Crystal; Space group; System; Method; Remark; Result
4H-SiC; -; substitutional vanadium on the silicon site adjacent to a hydrogen interstitial, 4H polytype, charge -1, spin 1/2, on the hexagonal site of Si, about Cs symmetry, nucleus: H with 1 V at 1.66 Å and 2 Si at 1.86 to 1.91 Å, part of the defect, 1.66 Å from the atom with the most spin; PBEsol on HSE06 geometries; a mean over unlike nuclei or directions; "¹H isotropic hyperfine coupling constant -21.3 MHz; electron–nuclear dipolar coupling A_dip of ¹H (A∥ = A_iso + 2A_dip) 14.5 MHz; net unpaired spin inside the atomic Voronoi polyhedron 0.030 electrons"
wurtzite GaN; -; vacancy–fluorine defect pair (Vac_{Ga}–F_{i}), net magnetization 1 μB (q = +1), 2 μB (q = 0); DD-r2SCAN; "the spin is unsure; may be a broken-symmetry spin state; the same atoms are lower as another defect; such values missed their lab check"; "vertical emission energy for radiative electron capture at charge state +1 1.72 eV; Franck-Condon photoionization energy for electron release from charge 0 2.96 eV; E_em for hole capture at q = 0 (vertical, if radiative) 0.73 eV; optical ionization energy (vertical) for hole detrapping from charge +1 1.98 eV"
bare NiSi (010) substrate (Pnma axes, b < a, c); -; "surface Ni atom (bonded to 4 Si, and to I and Hf of the adsorbate; 0.2 Å above the adsorbate-free surface's top heavy atom) beside reacted HfI4 (split into HfI2 (on Ni and Si), I (on Ni) and I (on Si)), adsorbed at a surface density of 0.89 × 10¹⁴ per cm²"; r2SCAN ΔSCF on r2SCAN+rVV10 geometries; "its lab check passed, but had no case like this; the thin slab distorts; the surface is metastable, as it has a lower form; its calibration, in a metal, may not carry over; other products may be lower"; Ni 2p3/2 BE (vs. E_F, one-point calibration to experiment) 853.02 eV
cubic Si; Fd-3m; Si-site Tl impurity at the Frank partial bounding an extrinsic stacking fault, Burgers vector 1/3⟨111⟩, line along ⟨110⟩, fault plane (111), core structure: 5/7 ring, with every atom fourfold, one defect per 15.4 Å of line; r²SCAN; this method missed its lab check; "E_b to the dislocation (E_b > 0 attractive), E_F − E_VBM = 0.16 eV 1.62 eV; E_b to the dislocation (E_b > 0 attractive), E_F − E_VBM = 0.42 eV 1.10 eV"
cubic BN; F-43m; substitutional silicon on the boron site (Si_{B}), charge 0, spin 1/2, about C3v symmetry, nucleus: N with 4 B at 1.55 to 1.57 Å, 3.94 Å from the atom with the most spin, mean of 3 alike; DD-PBE0 on HSE06 geometries; "this charge is never the stable one; the cell is far too small for this state"; "isotropic hyperfine parameter A_iso of ¹⁴N 16.7 MHz; dipolar hyperfine coupling T of ¹⁴N (A∥ = A_iso + 2T) 0.01 MHz; C_Q(¹⁴N) -0.16 MHz; net unpaired spin inside the atomic Voronoi polyhedron 0.005 electrons"
oxygen vacancy near the interface of germanium (001) with SiO2; -; 4.0 Å from interface 2 in a-SiO2, coordinated by 2 Si; HISS; "one site in one model; shallow levels aren't counted"; equilibrium charge state for any Fermi level position in the Ge gap 0.00 e
zinc-blende ZnS; F-43m; P on S's site, net spin 0 μB at charge +1 and 1 μB at charge 0; HSE; "one vibration describes it poorly; such barriers missed their lab check, and real ones can be far lower"; height of the crossing point above the initial-state minimum in the configuration coordinate diagram, electron capture at q = +1 0.00 eV
O vacancy with added 2 H near the interface of HfO2/SiO2 on Si(001); -; a-SiO2 region, 0.1 Å from interface 1 (top face of Si(001) facing SiO2); HSE; "one site in one model; not checked against measurements"; "binding energy of 2 H relative to free atoms (positive = bound), in charge state 0 before and after 4.62 eV; binding energy relative to 2 free H atoms (positive if bound), Fermi level at the VBM of Si 4.62 eV; E_b(2 H), free-atom reference, positive if bound, E_F = E_VBM + E_g/2 of Si 4.62 eV; E_b relative to 2 isolated H atoms (E_b > 0 if bound), E_F at the conduction band minimum of Si 4.62 eV"
perovskite-type BaTiO3 in which lanthanum replaces 2 of the barium atoms and scandium replaces 2 of the titanium atoms in 8 formula units; -; single SQS, zero stress, space group Cm, pseudocubic a ≤ b ≤ c; LDA; "not checked against measurements; includes local shifts around the defects"; "average polar shift of Ti in the a direction 0.069 Å; b component of the average Ti polar displacement 0.085 Å; average Ti polar off-centering along c 0.085 Å"
metathesis reaction SiBr4 + GeH4 → SiHBr3 + GeH3Br in the gas phase; -; -; ωB97M-V//ωB97X-D3(BJ); not checked against measurements; activation enthalpy at 298 K relative to the separated reactants on the singlet surface 192.5 kJ/mol
reaction 8/3 CoAl(s) + Co(tmeda)Cl2(g) → 2/3 AlCl3(s) + 2 AlN(s) + 11/3 Co(s) + 2 C(s) + 4 CH4(g); -; tmeda: tetramethylethylenediamine; RPBE//rev-vdW-DF2; this method missed its lab check, putting depositions too far uphill; "reaction energy without zero-point or thermal corrections -6.34 eV; reaction Gibbs energy at 200 °C with all gaseous species at partial pressures of 1 bar -8.43 eV; reaction Gibbs energy at 300 °C with all gaseous species at partial pressures of 1 bar -8.78 eV; reaction Gibbs energy at 400 °C with all gaseous species at partial pressures of 1 bar -9.12 eV"
amorphous phase of ZnSnO3; -; reaction Zn-O + H2O → Zn-OH + H-O of one molecule with one Zn-O bond, at one 1.98 Å bond picked for a low product, with the attacked Zn bonded to 5 O, and the leaving O to 2 Zn and 2 Sn at angles of 94°, 102° and 108° to the bond; transition-state theory on r2SCAN+rVV10; "not checked against measurements; a learned potential made the glass; other bonds change too; the search is unsure in glasses with a metal; the attacked bond doesn't fully break; no tunnelling or back reaction"; "log10 of the reaction rate per bond in s⁻¹ at 400 °C, in equilibrium with the gas at 1 bar -2.9; log10 of the reaction rate per bond in s⁻¹ at 900 °C, in equilibrium with the gas at 1 bar 0.4"
removal of one chlorine atom from an isolated WFCl5 molecule to leave WFCl4; -; -; CCSD(T)//ωB97X-D3(BJ); "not checked against measurements; some of this molecule's thresholds have a large triples correction"; BDE at 0 K 2.17 eV
amorphous-phase GaF3; -; reaction Ga(PMe3)2* + 3 F* → Ga vacancy + GaF3(PMe3)2(g) at a top Ga atom (originally bonded to 5 F), A = 1.39 nm² per surface cell; r2SCAN+rVV10; "not checked against measurements; one site of one small amorphous model"; desorption energy of the volatile etch product 4.26 eV
w-AlN; -; gallium–sulfur defect pair (Ga_{Al}–S_{N}), charge 0, spin 1/2, about Cs symmetry, nucleus: Al with 4 N at 1.89 to 1.92 Å, 2.64 Å from the atom with the most spin, mean of 2 alike; HSE; -; "net unpaired spin inside the atomic Voronoi polyhedron 0.078 electrons; p-orbital spin population in the atom's PAW sphere 0.009 electrons; d-orbital spin population in the atom's PAW sphere 0.011 electrons"
gaseous PtCl4(CO); -; -; ωB97X-D3(BJ); -; magnitude of the dipole moment 3.77 D
perovskite CaTiO3 with 1 Mg for Ti and 2 Nb for Ti in 8 formula units; -; lowest arrangement found, stress-free, space group P1; LDA; not checked against measurements; computed band-gap energy 2.3 eV
a-InGaZnO (In:Ga:Zn = 10:1:1); -; "O atom (bonded to 4 In; to 3 In without the defect; 3.22 Å from the defect) at interstitial H (charge -1; as a hydroxyl; nearest metals In at 2.4 Å, In at 2.5 Å, In at 2.7 Å, In at 2.9 Å and Ga at 3.2 Å)"; HSE06 on r2SCAN geometries; "such values missed their lab check; a learned potential made the glass; it may ionize in a larger cell; metals trap two of the electrons, and in HSE06 such forms are almost never as stable as charge +1; includes a lasting rearrangement of the glass"; nuclear quadrupole coupling constant C_Q of ¹⁷O -2.08 MHz
the aqueous conversion of [Al(C10H13N2O8)(H2O)] (octahedral, singlet, ligand bound by 2 amine N and 3 carboxyl O, protonated at carboxyl O) to [Al(C10H13N2O8)] (octahedral, singlet, ligand bound by 2 amine N and 4 carboxyl O, protonated at carboxyl O); -; "balanced by liquid water; ligand, in any protonation state: ethylenediaminetetraacetate"; LC-ωPBE-D3(BJ)/SMD//B3LYP-D4 with no outer waters; not checked against measurements; standard ΔG at 25 °C -2.3 kJ/mol
trigonal Ni2Al3; P-3m1; freestanding 1.11 nm thick membrane with (10-10) surface orientation, made, 10 atomic layers thick, Al-terminated top and bottom, current in the [1-210] direction at 300 K, site-projected within atomic spheres; r²SCAN; -; "relative contribution of atomic layer 1 from the top (aluminum) to the ballistic conductance 2.0 %; relative contribution of atomic layer 2 from the top (aluminum and nickel) to the ballistic conductance 12.4 %; relative contribution of atomic layer 3 from the top (aluminum and nickel) to the ballistic conductance 15.6 %; relative contribution of atomic layer 4 from the top (aluminum) to the ballistic conductance 1.3 %; relative contribution of atomic layer 5 from the top (aluminum and nickel) to the ballistic conductance 18.7 %"
neutral Lu atom interacting with a second neutral Lu atom in vacuum; -; most stable electronic state found, E = 0 for the dissociated atoms; scalar-relativistic Hartree-Fock; not checked against measurements; "pair potential V(r) at r = 0.4 Å 9596.0 eV; pair potential V(r) at r = 0.45 Å 6622.9 eV; pair potential V(r) at r = 0.5 Å 4702.2 eV; pair potential V(r) at r = 0.6 Å 2412.4 eV; pair potential V(r) at r = 0.7 Å 1296.7 eV; pair potential V(r) at r = 0.8 Å 731.8 eV"
amorphous In-Ga-Zn oxide (In:Ga:Zn = 3:1:1); -; O atom (neighbours In at 2.10 Å (which has 5 O), In at 2.12 Å (5 O), In at 2.16 Å (6 O)), defect-free, quenched sample 8, 1 eV broadening, energy scale calibrated to ZnO's measured peak; r2SCAN with a full core hole; "such values missed their lab check; a learned potential made the glass"; O K-edge NEXAFS peak position (5th of 5) 542.6 eV
gaseous OsBr2; -; name: osmium dibromide; binary-encounter-Bethe (BEB) theory on G0W0 levels//ωB97X-D3(BJ); not checked against measurements; "peak electron-impact total ionization cross section (TICS) 14.4 Å²; electron energy at the peak of the ionisation cross section 63 eV"
fluorine-doped rutile GeO2 (P42/mnm), 1.04% O-site substitution, 7.5×10²⁰ cm⁻³; -; periodically doped with neutral impurities, r2SCAN cell parameters from before doping, excluding SOC; r²SCAN; not checked against measurements; number of delocalised electrons contributed per dopant 1
ferroelectric LiTaO3; -; substitutional rhodium on the lithium site (Rh_{Li}); HSE; "less sure for a partly filled d or f shell; a charge may not be stable; the host's gap is unsure"; "charge-state transition level (2+/+) referenced to the VBM 3.78 eV; charge-state transition level (2+/+) under the CBM 1.65 eV; charge-state transition level (+/0) referenced to the VBM 3.79 eV; charge-state transition level (+/0) under the CBM 1.63 eV"
(2×1)-reconstructed Ge(100) carrying one H on every dimer atom; -; "etch step (*Ge)2GeI2 + I(g) → (*Ge)GeI3 + *Ge• (I• breaking the Ge-Ge back bond; once the site has reacted with 1 HI), A = 1.28 nm² per surface cell"; RPBE//r2SCAN+rVV10; "not checked against measurements; without the halogen atom's spin-orbit coupling"; "E_ads of the reactant prior to reaction (more negative = stronger binding) -0.18 eV; reaction energy relative to the separated reactants -0.61 eV"
Be at an Ta site in a-Ta40W35Si25; -; avg. over sites; PBEsol on r2SCAN geometries; "not checked against measurements; a learned potential made the glass; only 2 sites gave a value"; substitution energy with bulk Be and bulk Ta as reference states 1.04 eV
Ga-Zn-O in the amorphous phase (Ga:Zn at. ratio 2:1); -; O atom (bonded to 2 Ga and 1 Zn at 1.85 to 1.94 Å), pristine, quenched model 3; HSE06 on r2SCAN geometries; "such values missed their lab check; a learned potential made the glass"; nuclear quadrupole coupling constant C_Q of ¹⁷O 5.80 MHz
Ga-Zn-O in the amorphous phase (Ga:Zn at. ratio 5:1); -; "H atom (of a hydroxyl; nearest O at 0.971 and 2.24 Å; its O has Ga at 2.06 Å (which has 6 O), Zn at 2.07 Å (4 O), Ga at 2.25 Å (5 O)) at interstitial H (charge +1; as a hydroxyl; nearest metals Ga at 2.3 Å, Zn at 2.3 Å, Ga at 2.6 Å, Ga at 2.7 Å and Ga at 2.8 Å)"; HSE06 on r2SCAN geometries; "such values missed their lab check, which had only other elements; a learned potential made the glass; includes a lasting rearrangement of the glass"; "²H quadrupolar coupling constant (C_Q) 0.287 MHz; η (EFG) 0.03"
rock salt Zn0.67Mg0.33O with uncompensated vacancies on 4.17% of the O sites; -; stress-free, one quasi-random Zn32Mg16O46 cell; r2SCAN+rVV10; -; V/N_cation 18.89 Å3
C dangling bond (three Si back-bonds) near the nitrided SiO2/4H-SiC(0001) and (000-1) interfaces; -; 0.9 Å into the 4H-SiC from interface 2, the C face, (000-1), of 4H-SiC against nitrided SiO2, total charge 0, reaction: C-H + H′2 → C-H′ + HH′; HSE; "one path at one site in one model; this method missed its lab check"; "E_a,fwd 2.54 eV; barrier height for the reverse reaction 2.54 eV; reaction energy, ΔE 0.00 eV"
a-InGaZnO (In:Ga:Zn = 5:1:6); -; "Zn atom (bonded to 4 O; 3.24 Å from the defect) at an O vacancy (charge +2; the missing O was bonded to 2 In and 2 Zn; nearest metals Zn at 2.1 Å, In at 2.2 Å, In at 2.3 Å, Zn at 2.4 Å and Zn at 3.2 Å)"; HSE06 on r2SCAN geometries; "such values missed their lab check; a learned potential made the glass"; ⁶⁷Zn C_Q 18.7 MHz